Calculated properties

Sr2Au2AsP (space group Amm2)
functional: r2SCAN meta-GGA
remark: doubtful: it includes the strain energy of another functional's geometry
E_mix (ref. SrAuP and SrAuAs, both Cmc21): 1.287 meV/atom